1. Ru at the Σ3 (112)[11̄0] symmetric tilt grain boundary of bcc W, Γ = 1/0.74 atoms/nm²: PBEsol (remark: the same calculation in r2SCAN missed its lab check) impurity segregation energy from substitutional solution in bulk tungsten, energetically most favourable site (negative if bound) -0.59 eV